First-principles data

hybrid DFT (HSE06) predicts that the Ga_Si-S_O complex in alpha-quartz silicon(IV) oxide [P3221, No. 154] (charge 0, spin 1/2, about C1 symmetry, nucleus: O with 2 Si at 1.62 Å, 3.35 Å from the atom with the most spin) has a p-orbital spin population in the atom's PAW sphere of 0.006 electrons.
hybrid DFT (HSE06) gives a Cr_Ti center in rutile (titanium(IV) oxide) (charge 0, spin 1, about C2 symmetry, nucleus: O with 2 Ti at 1.90 to 2.01 Å and 1 Cr at 1.93 Å, 1.93 Å from the atom with the most spin, mean of 2 alike) a p-orbital spin population in the atom's PAW sphere of -0.007 electrons.
hybrid DFT (HSE06) predicts that the O_N-H_i complex in cubic boron nitride (charge +1, spin 1/2, about C3v symmetry, nucleus: O with 1 H at 1.14 Å and 3 B at 1.58 Å, part of the defect, 1.14 Å from the atom with the most spin) (remark: this charge is never the stable one) has a p-orbital spin population in the atom's PAW sphere of 0.193 electrons.
hybrid DFT (HSE06) predicts that the Ge_Zr-Vac_O complex in baddeleyite (zirconium(IV) oxide) (charge +1, spin 1/2, on the O site with 3 Zr at a mean 2.09 Å, about C1 symmetry, nucleus: O with 1 Ge at 1.96 Å and 2 Zr at 2.09 to 2.11 Å, 1.96 Å from the atom with the most spin) (remark: this charge is never the stable one) has a p-orbital spin population in the atom's PAW sphere of 0.087 electrons.
hybrid DFT (HSE06) predicts that P on Si's site next to P on Si's site in HfSiO4 [I41/amd] (charge +1, spin 1/2, about C1 symmetry, nucleus: O with 1 P at 1.68 Å and 2 Hf at 2.11 to 2.19 Å, 1.68 Å from the atom with the most spin) (remark: this charge is never the stable one) has a p-orbital spin population in the atom's PAW sphere of 0.125 electrons.
hybrid DFT (HSE06) gives an In_Hf center in polar orthorhombic hafnium(IV) oxide [Pca21, No. 29] (charge -2, spin 1/2, about C1 symmetry, nucleus: O with 3 Hf at 2.09 to 2.20 Å and 1 In at 2.41 Å, 2.41 Å from the atom with the most spin) (remark: this charge is never the stable one; the electron may be partly the host's own) a p-orbital spin population in the atom's PAW sphere of 0.013 electrons.
hybrid DFT (HSE06) predicts that the Ga_In-Zn_In complex in cubic diindium trioxide (charge 0, spin 1/2, on the In site with 6 O at a mean 2.18 Å and the In site with 6 O at a mean 2.19 Å, about C1 symmetry, nucleus: O with 1 Ga at 2.12 Å and 2 In at 2.21 to 2.31 Å, with the most spin) (remark: a lower, rearranged state exists) has a p-orbital spin population in the atom's PAW sphere of 0.681 electrons.
hybrid DFT (HSE06) predicts that a Pt_Ga center in monoclinic gallium sesquioxide (charge 0, spin 1/2, on the Ga site with 6 O at a mean 2.00 Å, about C1 symmetry, nucleus: O with 3 Ga at 1.89 to 2.11 Å and 1 Pt at 2.06 Å, 2.06 Å from the atom with the most spin) has a p-orbital spin population in the atom's PAW sphere of 0.010 electrons.